Calculated properties

Sc8InGaN10 [P-1, no. 2] / MACE-MPA-0 (machine-learned potential) / bulk modulus 189 GPa
Y3GaO6 [R3, no. 146] / SevenNet-0 (machine-learned potential) / bulk modulus 141 GPa
LiY3Pd2Mg2 [R-3m, no. 166] / PET-OMat-S (machine-learned potential) / bulk modulus 43 GPa
Mn5FeSn2 [Amm2, no. 38] / SevenNet-0 (machine-learned potential) / bulk modulus 72 GPa
Al3P2Sb [P3m1, no. 156] / PBEsol / bulk modulus 71 GPa
HfSiC2 [P63mc] / PET-OMat-S+D3(BJ) (machine-learned potential) / bulk modulus 163 GPa
CdHg2Te3 [C222, no. 21] / Stillinger-Weber (force field) / bulk modulus 42 GPa
Zr3ScN [Cmcm, no. 63] / PET-OMat-S (machine-learned potential) / bulk modulus 99 GPa